Calculated properties

Crystal; Symmetry; Case; Method; Remark; Result
CH3N(CH2)CHCN(CH3)CH3* + O* → CH3N(CH)CHCN(CH3)CH3* + OH* on Co(0001); -; -; rev-vdW-DF2; this method missed its lab check; activation barrier from the separately adsorbed reactants 1.25 eV
one platinum atom on an unsupported 1T-TiS2 monolayer with two sulfur vacancies, one on each side, at the closest possible distance; -; as adsorbed, periodic sheet model with 46 atoms; r²SCAN+rVV10; -; work function (on the atom's side) 5.54 eV
Si; -; carbon–vacancy complex (CSi–VSi), total spin moment of 1 μB in the -1 charge state and 0 μB in the -2 charge state; DD-r²SCAN + one-dimensional multiphonon theory with HSE06 coupling; "the spin is unsure; a lower electronic state was found; such values missed their lab check badly, and real capture can be far faster"; direct multiphonon capture cross-section at 300 K (electron capture at charge -1) 1e-16 cm²
tetragonal BaMg2Ge2; I4/mmm; after r2SCAN structural relaxation; GGA-PBEsol; -; "ballistic conductance per area (across the (001) plane) 0.211 ×10¹⁵ S/m²; ballistic conductance per area (across the (100) plane) 0.172 ×10¹⁵ S/m²; ballistic conductance per area (across the (110) plane) 0.182 ×10¹⁵ S/m²; ballistic conductance per area (across the (101) plane) 0.182 ×10¹⁵ S/m²; ballistic conductance per area (across the (111) plane) 0.186 ×10¹⁵ S/m²"
the reaction C2* → 2 C* on Al/Rh-terminated RhAl(110); -; -; rev-vdW-DF2; not checked against measurements; reaction energy (each species adsorbed separately) 1.93 eV
amorphous InGaZnO4 generated with a cooling rate of 3 K/ps; -; Ga atom (bonded to 4 O at 1.80 to 1.92 Å), quenched sample no. 1, free of defects; HSE06 on r²SCAN geometries; "such values missed their lab check; a learned potential made the glass"; quadrupole coupling C_Q of ⁷¹Ga 20.5 MHz
SiI3CH3 adsorbed on Cu(111); -; -; r²SCAN+rVV10//rev-vdW-DF2; the same calculation in rev-vdW-DF2 missed its lab check on binding energies; "harmonic free energy of adsorption at 10 Pa (200 °C) 0.16 eV; harmonic free energy of adsorption at 10 Pa (300 °C) 0.41 eV; harmonic free energy of adsorption at 10 Pa (400 °C) 0.67 eV"
wurtzite AlN co-doped with Mg (33.3% of cation sites) and V (16.7% of cation sites); -; σ = 0, monodomain, single SQS configuration, Al24Mg16V8N48; GGA-PBEsol; "not checked against measurements; the gap is narrow, which makes responses unsure; functionals disagree widely"; piezoelectric constant e33 2.50 C/m²